crystal; symmetry; system; method; remark; result; measured
MgZnHg₄Se₄Te₂; Cm; -; DFT-PBEsol; -; volume 29.0 Å³ per atom; -
Fr3HBr2; P-3m1; -; DFT-r2SCAN; -; "average ε∞ 2.684; n_avg (long-wavelength limit, mean over directions) 1.638; optical anisotropy Δn (ne − no) 0.008"; -
ordered Ga₀.₂₅Al₀.₂₅In₀.₅Sb₀.₂₅As₀.₇₅; Pmm2; -; PET-OMAD-S (machine-learned potential); -; "modulus of rigidity (Hill average) 26.91 GPa; Hill-averaged Young's modulus 69.46 GPa; Poisson's ratio (Hill) 0.291; empirically predicted hardness HV 4.063 GPa; longitudinal wave velocity of the polycrystalline aggregate 4.186 km s⁻¹; transverse elastic wave velocity in the polycrystal 2.273 km s⁻¹"; -
AgGaSe2O8; C2/m; -; DFT-HSE06; -; calculated band gap 3.26 eV; -
Ag₂CdSiSSe₃; Cm; -1% isotropic strain within the (001) plane; DFT-HSE06; -; "calculated minimum direct band gap 1.644 eV; elastic strain energy 0.908 meV per atom; average in-plane normal stress (+ tensile, − compressive) -0.598 GPa"; -
cubic SrTiO3; Pm-3m; -; DFT-HSE06; -; calculated minimum direct band gap 3.695 eV; smallest direct gap 3.75 eV (cubic perovskite, Γ-Γ)
ordered K₂Si₀.₅Ge₀.₅P₂; I222; uniaxially strained by -2% along [001]; DFT-r2SCAN; -; "minimum optical phonon frequency ω_min at the Γ point (imaginary modes negative) 78.59 cm⁻¹; average ε∞ 5.202; n_avg (long-wavelength limit, mean over directions) 2.281"; -
Mo₇Ag; P4/mmm; -; MACE-MPA-0 (machine-learned potential); -; volume 16.0 Å³ per atom; -
La2NiSb; Amm2; on the lattice of Sc2NiSb; DFT-r2SCAN; -; "density of states within about 0.2 eV of the Fermi energy 0.677 states/eV per atom; mean magnitude of the group velocity on the Fermi surface 3.889 10⁵ m/s"; -
ScZrAl4; F-43m; -; DFT-r2SCAN; -; volume 17.7 Å³ per atom; -
Ba3SrZn2P2Sb2; Pm; on the lattice of Ba3SrZn2As2Sb2; HSE12s; -; calculated band gap 1.07 eV; -
CaThBr6; C2/m; -; HSE06+D3(BJ); -; electron effective mass 0.90 mₑ; -
Ba4CaSe5; I4/mmm; on the lattice of Ba4CaTe5; DFT-r2SCAN; without LO-TO splitting; highest Γ-point phonon frequency 176 cm⁻¹; -
PdCuIn₄; P4/mmm; -; DFT (LDA); doubtful: it includes the strain energy of another functional's geometry; E_f -0.24 eV atom⁻¹; -
Ga2AlPAs2; Cm; -; DFT-PBEsol; -; "longitudinal wave velocity of the polycrystalline aggregate 5.532 km s⁻¹; transverse elastic wave velocity in the polycrystal 3.184 km s⁻¹; θD from the mean sound velocity 376.4 K"; -
RbBrF₂; P6₃/mmc; +2% equibiaxial strain in (0001), other strain components zero; DFT-HSE06; -; calculated band gap 4.65 eV; -